With DFT-PBEsol, we obtain for AlGaGe₂Mn₂ (Imma, #74) (spins ferromagnetic) an energy of formation of -0.19 eV/atom. With DFT-PBEsol, we obtain for CdMgSe₂ (I-42d, #122) an energy of formation of -0.88 eV/atom.